Computed values

## V5CrPd2 (P-4m2, No. 115)
PBEsol results
E_mix (ref. Cr3Pd and V3Pd, both Pm-3n): -3.228 meV atom⁻¹
Hill-averaged Poisson ratio: 0.315
longitudinal wave velocity of the polycrystalline aggregate: 6.220 km/s
polycrystalline shear wave velocity: 3.232 km/s
Debye temperature (elastic): 455.2 K